Calculated properties

low quartz (silicon(IV) oxide), missing O atom complexed with a S dopant on an O site, spin magnetic moments of 0 and 1 μB in charge states 0 and -1, respectively
functional: HISS
remark: the same atoms are lower as another defect; from an extrapolated curve; such barriers missed their lab check, and real ones can be far lower
non-radiative electron-capture barrier by Marcus theory, starting from charge state 0: 0.20 eV

TiN(111), with a full layer of O in the places of the next N, and H on one O in three, surface Ti atom (bonded to 2 O and 3 N, and to N of the adsorbate; 1.1 Å below the adsorbate-free surface's top heavy atom; one of 2 alike) beside intact adsorbed NO, coverage 1.08 per nm²
functional: RPBE ΔSCF on r2SCAN+rVV10 geometries
remark: its lab check passed, but had no case like this; an idealized termination; its calibration, in a metal, may not carry over; a bond of the surface opens
Fermi-referenced Ti 2p3/2 XPS binding energy calibrated to a single measured peak: 455.06 eV

hexagonal InN (indium mononitride) (P6_3mc), (0001) intrinsic stacking fault of type I2 with an He interstitial, in the q = 0 charge state
functional: HSE06 on r2SCAN geometries
remark: not checked against measurements
ΔE_seg, most favourable site in the fault, negative values favouring segregation: 0.369 eV
segregation energy at the lowest-energy site near the fault (negative = bound): -0.001 eV

addition reaction MoO2Br2 + BH3 → MoH(O)(BH2O)Br2 in the gas phase
functional: ωB97X-D3(BJ)
q_Hirshfeld(Mo) in the product: 0.79 e
q_Hirshfeld(B) in the product: 0.23 e